According to r2SCAN, the (010) surface of In2MnZr2S6 in C2/m (16.3 Å film) (remark: not the ground state) has a net magnetic moment of 0.45 μB/atom.

At the PBEsol+SOC level, a (001) film of Cr2ZrS4 (about 11 Å thick (on the ordered crystal's own axes), with O for the outermost S) shows a net magnetic moment of 0.65 μB/atom.

According to HSE06, CrSCl in Pmmn has a net magnetic moment of 1.00 μB/atom.

At the r²SCAN+rVV10 level, a (100)-oriented Fe2NiPt surface in I4/mmm (thickness t = 5.5 Å) shows a net magnetic moment of 1.87 μB/atom.

According to PBEsol, a (110) film of K2CuO2 (about 11 Å thick (on the ordered crystal's own axes)) has a net magnetic moment of 0.20 μB/atom.

According to WC, a (001)-oriented Cu6FePd5 surface in Immm (thickness t = 11.5 Å) has a net magnetic moment of 0.32 μB/atom.

According to HSE06, a (10-11)-oriented slab of Mn3Sn2 (thickness: approx. 9 Å) (remark: not the ground state; doubtful: the result may owe much to the strain of another method's geometry) has a net magnetic moment of 2.10 μB/atom.

According to WC, FePt2Zn in P4/mmm has a net magnetic moment of 0.85 μB/atom.

At the HSE12s level, a (10-10)-oriented CoGeW surface in P-62m (thickness t = 20.7 Å) (remark: doubtful: the cells may be in different spin or electronic states, so their differences needn't come from the stated change) shows a net magnetic moment of 0.58 μB/atom.

At the PBEsol level, a (11-20)-oriented CoFe2Mn2 surface in R3m (thickness t = 6.1 Å) (remark: doubtful) shows a net magnetic moment of 0.67 μB/atom.

According to r2SCAN, the (100) surface of IrCo7Ni2 in C2/m (12.5 Å film) has a net magnetic moment of 1.53 μB/atom.

According to PBEsol, a (100)-oriented AlCoNiRu surface in I-4m2 (thickness t = 3.6 Å) has a net magnetic moment of 0.56 μB/atom.